Crystal, System, Functional, Nearest-neighbor Ti-F distance (charge state -3) [Å]
rhombohedral AlF3, Ti_i defect, DD-RSH-CAM, 2.06